We ran HSE06 with spin-orbit coupling where it matters, at 300 K on La2ReO5 (space group #87) and found that its density of states effective mass for electrons mde with the HSE06 hybrid functional is 2.92 m_0.
When Ag2CdO4 (space group #141) is calculated with HSE06 with spin-orbit coupling where it matters, at 300 K, the density of states effective mass for electrons mde with the HSE06 hybrid functional is 4.12 m_0.
We ran HSE06 with spin-orbit coupling where it matters, at 300 K on BaAu2O4 (space group I41/a) and found that its density of states effective mass for electrons mde with the HSE06 hybrid functional is 6.97 m_0.
We ran HSE06 with spin-orbit coupling where it matters, at 300 K on pyrochlore Dy2Sn2O7 (remark: without spin-orbit coupling) and found that its density of states effective mass for electrons mde with the HSE06 hybrid functional is 0.35 m_0.
We ran HSE06 with spin-orbit coupling where it matters, at 300 K on Mg2CdO3 (space group #164) and found that its density of states effective mass for electrons mde with the HSE06 hybrid functional is 0.33 m_0.
When Sr2ZnMoO6 (space group I4/m) is calculated with HSE06 with spin-orbit coupling where it matters, at 300 K, the density of states effective mass for electrons mde with the HSE06 hybrid functional is 3.34 m_0.
When SrBi2O6 (space group #162) is calculated with HSE06 with spin-orbit coupling where it matters, at 300 K, the density of states effective mass for electrons mde with the HSE06 hybrid functional is 0.42 m_0.
We ran HSE06 with spin-orbit coupling where it matters, at 300 K on Zn2SnGeN4 (space group #31) and found that its density of states effective mass for electrons mde with the HSE06 hybrid functional is 0.17 m_0.
When pyroxene-type BiGaO3 is calculated with HSE06 with spin-orbit coupling where it matters, at 300 K, the density of states effective mass for electrons mde with the HSE06 hybrid functional is 0.38 m_0.
When Sc4C3 (space group #220) is calculated with HSE06 with spin-orbit coupling where it matters, at 300 K, the density of states effective mass for electrons mde with the HSE06 hybrid functional is 0.96 m_0.
When Ca2V2O7 (space group P-1) is calculated with HSE06 with spin-orbit coupling where it matters, at 300 K, the density of states effective mass for electrons mde with the HSE06 hybrid functional is 24.43 m_0.
We ran HSE06 with spin-orbit coupling where it matters, at 300 K on Ba2InGaO5 (space group #74) and found that its density of states effective mass for electrons mde with the HSE06 hybrid functional is 0.29 m_0.
We ran HSE06 with spin-orbit coupling where it matters, at 300 K on PrZrO2N (space group #14) (remark: without spin-orbit coupling) and found that its density of states effective mass for electrons mde with the HSE06 hybrid functional is 0.79 m_0.
When rhombohedral SrUO4 is calculated with HSE06 with spin-orbit coupling where it matters, at 300 K, the density of states effective mass for electrons mde with the HSE06 hybrid functional is 15.50 m_0.
We ran HSE06 with spin-orbit coupling where it matters, at 300 K on LaY3Sc4O12 (space group Pm) and found that its density of states effective mass for electrons mde with the HSE06 hybrid functional is 3.68 m_0.
When Ti2SnO6 (space group P-31m) is calculated with HSE06 with spin-orbit coupling where it matters, at 300 K, the density of states effective mass for electrons mde with the HSE06 hybrid functional is 1.29 m_0.
When Sc2TiO5 (space group #36) is calculated with HSE06 with spin-orbit coupling where it matters, at 300 K, the density of states effective mass for electrons mde with the HSE06 hybrid functional is 6.47 m_0.
When Ba4Pt3O9 (space group #1) is calculated with HSE06 with spin-orbit coupling where it matters, at 300 K, the density of states effective mass for electrons mde with the HSE06 hybrid functional is 4.58 m_0.
When BaZnO2 (space group #152) is calculated with HSE06 with spin-orbit coupling where it matters, at 300 K, the density of states effective mass for electrons mde with the HSE06 hybrid functional is 0.39 m_0.
We ran HSE06 with spin-orbit coupling where it matters, at 300 K on A-type Pr2O3 (space group #164) (remark: without spin-orbit coupling) and found that its density of states effective mass for electrons mde with the HSE06 hybrid functional is 1.24 m_0.
When pyrochlore Cd2Sb2O7 is calculated with HSE06 with spin-orbit coupling where it matters, at 300 K, the density of states effective mass for electrons mde with the HSE06 hybrid functional is 0.24 m_0.
We ran HSE06 with spin-orbit coupling where it matters, at 300 K on BaSiN2 (space group Cmce) and found that its density of states effective mass for electrons mde with the HSE06 hybrid functional is 2.35 m_0.
When YGaN2 (space group Pmc21) is calculated with HSE06 with spin-orbit coupling where it matters, at 300 K, the density of states effective mass for electrons mde with the HSE06 hybrid functional is 0.28 m_0.
We ran HSE06 with spin-orbit coupling where it matters, at 300 K on SrHo2Al2O7 (space group I4/mmm) (remark: without spin-orbit coupling) and found that its density of states effective mass for electrons mde with the HSE06 hybrid functional is 0.56 m_0.